DFT results

Formula  Symmetry  Functional  Result
C$_{16}$H$_{16}$N$_{2}$O$_{2}$  P$\bar{1}$, triclinic  r²SCAN+rVV10  electrons per atom (filled shells, N 2p) 3.5; band centre from the valence band top (filled shells, N 2p) -6.09 eV
Cu$_{2}$LiNaO$_{4}$  Cm, monoclinic  r2SCAN  electrons per atom (filled shells, Cu 3d) 9.0; band centre from the valence band top (filled shells, Cu 3d) -3.28 eV; electrons per atom (filled shells, O 2p) 5.1; band centre from the valence band top (filled shells, O 2p) -2.98 eV
VBSe$_{3}$  R$\bar{3}$, rhombohedral  r²SCAN+rVV10  electrons per atom (filled shells, V 3d) 3.7; band centre from the Fermi level (filled shells, V 3d) -1.71 eV; electrons per atom (filled shells, B 2p) 2.4; electrons per atom (filled shells, Se 4p) 4.3; band centre from the Fermi level (filled shells, Se 4p) -2.75 eV
Pt$_{4}$PdTa  C2/m, monoclinic  r2SCAN  electrons per atom (filled shells, Ta 5d) 3.7; band centre from the Fermi level (filled shells, Ta 5d) -3.80 eV; electrons per atom (filled shells, Pd 4d) 9.2; band centre from the Fermi level (filled shells, Pd 4d) -3.35 eV; electrons per atom (filled shells, Pt 5d) 8.9; band centre from the Fermi level (filled shells, Pt 5d) -3.57 eV
Tl2ErBiS4  P2/m  r²SCAN+rVV10  electrons per atom (filled shells, Bi 6p) 2.1; electrons per atom (filled shells, S 3p) 4.7; band centre from the valence band top (filled shells, S 3p) -2.55 eV
NpNa$_{2}$KO$_{5}$  Immm, orthorhombic  r2SCAN  electrons per atom (filled shells, O 2p) 4.7; band centre from the valence band top (filled shells, O 2p) -2.07 eV
EuNi2Si2  I4/mmm  r2SCAN  electrons per atom (filled shells, Si 3p) 2.9; band centre from the Fermi level (filled shells, Si 3p) -3.32 eV
Y2Ge2Bi  P4/mbm  r2SCAN  electrons per atom (filled shells, Bi 6s) 1.8; band centre from the Fermi level (filled shells, Bi 6s) -11.19 eV; electrons per atom (filled shells, Bi 6p) 3.2; band centre from the Fermi level (filled shells, Bi 6p) -3.35 eV
Sm$_{4}$Si$_{2}$O$_{7}$Se$_{3}$  I4$_{1}$/amd, tetragonal  r2SCAN  electrons per atom (filled shells, Se 4p) 4.7; band centre from the valence band top (filled shells, Se 4p) -1.69 eV
Pd$_{8}$TiMg$_{2}$  C2/m, monoclinic  r2SCAN  electrons per atom (filled shells, Ti 3d) 2.6; band centre from the Fermi level (filled shells, Ti 3d) -2.61 eV; electrons per atom (filled shells, Pd 4d) 9.4; band centre from the Fermi level (filled shells, Pd 4d) -2.91 eV
GaZn$_{2}$Ca$_{2}$  Immm, orthorhombic  r2SCAN  electrons per atom (filled shells, Zn 3d) 10; band centre from the Fermi level (filled shells, Zn 3d) -7.52 eV; electrons per atom (filled shells, Ga 4s) 1.6; band centre from the Fermi level (filled shells, Ga 4s) -6.40 eV; electrons per atom (filled shells, Ga 4p) 3.7; band centre from the Fermi level (filled shells, Ga 4p) -2.14 eV
Y$_{6}$P$_{5}$Br  C2/m, monoclinic  r2SCAN  electrons per atom (filled shells, Y 4d) 2.0; band centre from the Fermi level (filled shells, Y 4d) -3.59 eV; electrons per atom (filled shells, P 3p) 4.0; band centre from the Fermi level (filled shells, P 3p) -3.18 eV; electrons per atom (filled shells, Br 4p) 5.3; band centre from the Fermi level (filled shells, Br 4p) -6.85 eV
AcCuSeS  P21/c  r2SCAN  electrons per atom (filled shells, Cu 3d) 9.8; band centre from the valence band top (filled shells, Cu 3d) -1.88 eV; electrons per atom (filled shells, Ac 6d) 1.9; electrons per atom (filled shells, Ac 5f) 0.5; band centre from the valence band top (filled shells, Ac 5f) -2.56 eV; electrons per atom (filled shells, Se 4p) 4.7
Au$_{15}$AgMg$_{4}$  P4/mmm, tetragonal  r2SCAN  electrons per atom (filled shells, Ag 4d) 9.9; band centre from the Fermi level (filled shells, Ag 4d) -4.60 eV; electrons per atom (filled shells, Au 5d) 9.8; band centre from the Fermi level (filled shells, Au 5d) -4.75 eV
Na$_{3}$Au(S$_{2}$O$_{3}$)$_{2}$·2H$_{2}$O  P2$_{1}$/c, monoclinic  r2SCAN  electrons per atom (filled shells, O 2p) 4.9; band centre from the valence band top (filled shells, O 2p) -3.99 eV
Co$_{6}$MnAs$_{4}$  P$\bar{6}$m2, hexagonal  r2SCAN  electrons per atom (filled shells, As 4p) 3.8; band centre from the Fermi level (filled shells, As 4p) -5.25 eV
IrFeTi$_{6}$  I4/mmm, tetragonal  r2SCAN  electrons per atom (filled shells, Ti 3d) 2.9; band centre from the Fermi level (filled shells, Ti 3d) -1.41 eV; electrons per atom (filled shells, Fe 3d) 6.9; band centre from the Fermi level (filled shells, Fe 3d) -1.76 eV; electrons per atom (filled shells, Ir 5d) 8.0; band centre from the Fermi level (filled shells, Ir 5d) -3.81 eV
SnZnK$_{2}$Te$_{4}$  I$\bar{4}$2m, tetragonal  r²SCAN+rVV10  electrons per atom (filled shells, K 3p) 6.0; band centre from the valence band top (filled shells, K 3p) -13.87 eV; electrons per atom (filled shells, Zn 3d) 10; band centre from the valence band top (filled shells, Zn 3d) -6.46 eV; electrons per atom (filled shells, Sn 5s) 1.4; band centre from the valence band top (filled shells, Sn 5s) -7.62 eV
BeHgCsF$_{6}$  C2, monoclinic  r2SCAN  electrons per atom (filled shells, Cs 5p) 6.0; band centre from the valence band top (filled shells, Cs 5p) -4.43 eV; electrons per atom (filled shells, Hg 5d) 9.5; band centre from the valence band top (filled shells, Hg 5d) -4.81 eV; electrons per atom (filled shells, F 2p) 5.6; band centre from the valence band top (filled shells, F 2p) -2.09 eV
AgNi$_{3}$La$_{2}$Sb$_{4}$  P$\bar{4}$m2, tetragonal  r2SCAN  electrons per atom (filled shells, Ag 4d) 9.8; band centre from the Fermi level (filled shells, Ag 4d) -5.76 eV; electrons per atom (filled shells, Sb 5s) 1.6; band centre from the Fermi level (filled shells, Sb 5s) -10.07 eV; electrons per atom (filled shells, Sb 5p) 3.6; band centre from the Fermi level (filled shells, Sb 5p) -3.70 eV
Sn$_{4}$CuRhCa$_{2}$  Amm2, orthorhombic  r2SCAN  electrons per atom (filled shells, Rh 4d) 8.6; band centre from the Fermi level (filled shells, Rh 4d) -2.50 eV; electrons per atom (filled shells, Cu 3d) 9.7; band centre from the Fermi level (filled shells, Cu 3d) -3.55 eV; electrons per atom (filled shells, Sn 5s) 1.6; band centre from the Fermi level (filled shells, Sn 5s) -7.53 eV
ordered Mg$_{0.5}$Cd$_{0.5}$Te  Pm, monoclinic  r²SCAN+rVV10  electrons per atom (filled shells, Cd 4d) 10; band centre from the valence band top (filled shells, Cd 4d) -8.25 eV; electrons per atom (filled shells, Te 5s) 1.9; band centre from the valence band top (filled shells, Te 5s) -10.46 eV; electrons per atom (filled shells, Te 5p) 5.1; band centre from the valence band top (filled shells, Te 5p) -1.76 eV
AlRu$_{5}$Ta$_{4}$  P4/mmm, tetragonal  r2SCAN  electrons per atom (filled shells, Ta 5d) 3.7; band centre from the Fermi level (filled shells, Ta 5d) -3.60 eV; electrons per atom (filled shells, Ru 4d) 7.3; band centre from the Fermi level (filled shells, Ru 4d) -3.43 eV; electrons per atom (filled shells, Al 3p) 2.2; band centre from the Fermi level (filled shells, Al 3p) -4.21 eV
Ta$_{2}$Ra$_{3}$O$_{8}$  R$\bar{3}$m, rhombohedral  r2SCAN  electrons per atom (filled shells, Ta 5d) 2.6; band centre from the valence band top (filled shells, Ta 5d) -2.24 eV; electrons per atom (filled shells, O 2p) 5.1; band centre from the valence band top (filled shells, O 2p) -1.24 eV
C$_{20}$H$_{14}$F$_{4}$O$_{4}$  P$\bar{1}$, triclinic  r²SCAN+rVV10  electrons per atom (filled shells, F 2p) 5.3; band centre from the valence band top (filled shells, F 2p) -5.58 eV
WZnMg$_{2}$N$_{4}$  I$\bar{4}$2m, tetragonal  r2SCAN  electrons per atom (filled shells, Zn 3d) 10; band centre from the valence band top (filled shells, Zn 3d) -5.36 eV; electrons per atom (filled shells, W 5d) 3.5; band centre from the valence band top (filled shells, W 5d) -3.46 eV; electrons per atom (filled shells, N 2p) 4.6; band centre from the valence band top (filled shells, N 2p) -2.19 eV
Sn$_{4}$Pt$_{3}$IrCa$_{2}$  P$\bar{4}$m2, tetragonal  r2SCAN  electrons per atom (filled shells, Ir 5d) 8.2; band centre from the Fermi level (filled shells, Ir 5d) -2.72 eV; electrons per atom (filled shells, Pt 5d) 9.1; band centre from the Fermi level (filled shells, Pt 5d) -3.73 eV; electrons per atom (filled shells, Sn 5s) 1.5; band centre from the Fermi level (filled shells, Sn 5s) -8.08 eV
RbPbGaSe3  Cmcm  r²SCAN+rVV10  electrons per atom (filled shells, Rb 4p) 6.0; band centre from the valence band top (filled shells, Rb 4p) -11.18 eV; electrons per atom (filled shells, Pb 6s) 2.0; band centre from the valence band top (filled shells, Pb 6s) -7.08 eV; electrons per atom (filled shells, Pb 6p) 1.5; electrons per atom (filled shells, Ga 4s) 1.1
Au$_{2}$Ba$_{3}$P$_{4}$  C2/m, monoclinic  r²SCAN+rVV10  electrons per atom (filled shells, Ba 5p) 6.0; band centre from the Fermi level (filled shells, Ba 5p) -14.05 eV; electrons per atom (filled shells, Au 5d) 9.6; band centre from the Fermi level (filled shells, Au 5d) -5.63 eV; electrons per atom (filled shells, P 3p) 4.1; band centre from the Fermi level (filled shells, P 3p) -3.89 eV
PtRhYSi$_{2}$  I$\bar{4}$m2, tetragonal  r2SCAN  electrons per atom (filled shells, Si 3p) 2.9; band centre from the Fermi level (filled shells, Si 3p) -4.38 eV
NbHf$_{2}$C$_{2}$  C2/c, monoclinic  r2SCAN  electrons per atom (filled shells, Hf 5d) 2.9; electrons per atom (filled shells, Nb 4d) 4.0; band centre from the Fermi level (filled shells, Nb 4d) -3.10 eV; electrons per atom (filled shells, C 2p) 3.3; band centre from the Fermi level (filled shells, C 2p) -3.74 eV
Bi$_{2}$MnSc$_{6}$  P$\bar{6}$2m, hexagonal  r2SCAN  electrons per atom (filled shells, Sc 3d) 1.9; band centre from the Fermi level (filled shells, Sc 3d) -1.56 eV; electrons per atom (filled shells, Mn 3d) 5.6; band centre from the Fermi level (filled shells, Mn 3d) -2.95 eV; electrons per atom (filled shells, Bi 6s) 1.7; band centre from the Fermi level (filled shells, Bi 6s) -11.74 eV